[r²SCAN] Al1 Mg1 Y3 (Cmcm): bulk modulus = 52 GPa
[r²SCAN] molybdenum triboride (MoB3) (R-3m): bulk modulus = 280 GPa
[r²SCAN+rVV10] Bi1 In1 S2 (P21/m): bulk modulus = 48 GPa
[r²SCAN+rVV10] orthorhombic distrontium silicide (Pnma): bulk modulus = 32 GPa
[r²SCAN] Cd2 Mg1 Te4 Zn1 (I-42m): bulk modulus = 42 GPa
[r²SCAN] Fe3 Mn1 (Pm-3n): bulk modulus = 136 GPa
[r²SCAN+rVV10] Cu2MgIn2S5 (Cm): bulk modulus = 73 GPa
[r²SCAN+U] Ca1 F6 Mn1 (R-3): bulk modulus = 15 GPa